Calculated properties

Task: estimate the LDA result for the (010) facet of WSiGe (space group No. 65) (slab thickness = 11.9 Å).
Answer: N(E) within ~0.2 eV of EF 0.449 states/eV per atom

Q: What does PBEsol give for TaMo2SbN2 (space group No. 99)?
A: The N(E) within ~0.2 eV of EF is 0.445 states/eV per atom.

Task: estimate the r2SCAN result for the (010) facet of TiPdSi2 (space group No. 26) (slab thickness = 9.5 Å).
Answer: N(E) within ~0.2 eV of EF 0.454 states/eV per atom

Task: estimate the PBEsol result for the (10-10) facet of PtSeTe (space group No. 164) (slab thickness = 6.8 Å).
Answer: N(E) within ~0.2 eV of EF 0.176 states/eV per atom

Q: What does PBE give for the (100) surface of TiVO4 (space group P-421m) (4.6 Å film)?
A: The N(E) within ~0.2 eV of EF is 0.355 states/eV per atom, the spin polarisation of the electronic states near the Fermi level is 98.28 % and the maximum site-projected spin moment is 0.886 μ_B.

Task: estimate the revPBE result for the (001) surface of rock-salt ZrN (space group Fm-3m) (4.6 Å film).
Answer: N(E) within ~0.2 eV of EF 0.450 states/eV per atom

Q: What does WC give for the (110) surface of CsCl-type RhIn (space group Pm-3m) (9.0 Å film)?
A: The N(E) within ~0.2 eV of EF is 0.502 states/eV per atom.

Q: What does r2SCAN give for the (11-20) facet of WC-type VC (slab thickness = 5.6 Å)?
A: The N(E) within ~0.2 eV of EF is 0.535 states/eV per atom, the spin polarisation of the electronic states near the Fermi level is 33.29 % and the maximum site-projected spin moment is 0.678 μ_B.

Task: estimate the PBEsol result for the (110) facet of Co2CdSi (space group No. 123) (slab thickness = 7.9 Å).
Answer: N(E) within ~0.2 eV of EF 1.204 states/eV per atom

Task: estimate the r2SCAN result for the (110) facet of CrSi2 (space group No. 139) (slab thickness = 10.8 Å) (remark: doubtful).
Answer: N(E) within ~0.2 eV of EF 0.513 states/eV per atom

Q: What does PBE give for the (001) facet of BaNi2As2 (space group No. 12) (slab thickness = 11.7 Å)?
A: The N(E) within ~0.2 eV of EF is 0.656 states/eV per atom.

Q: What does PBEsol give for NbW2Si6 (space group No. 12)?
A: The N(E) within ~0.2 eV of EF is 0.278 states/eV per atom.

Task: estimate the r2SCAN+D3(BJ) result for TiPtSe3Te (space group No. 6).
Answer: N(E) within ~0.2 eV of EF 0.117 states/eV per atom

Task: estimate the revPBE result for the (100) facet of TiNbGe2Si2 (space group No. 5) (slab thickness = 8.5 Å).
Answer: N(E) within ~0.2 eV of EF 0.576 states/eV per atom

Q: What does PBE give for the (11-20) facet of SrLa (space group No. 187) (slab thickness = 5.8 Å)?
A: The N(E) within ~0.2 eV of EF is 1.105 states/eV per atom.

Q: What does r2SCAN give for the (101) facet of Zr2Al (space group No. 140) (slab thickness = 12.7 Å)?
A: The N(E) within ~0.2 eV of EF is 1.038 states/eV per atom.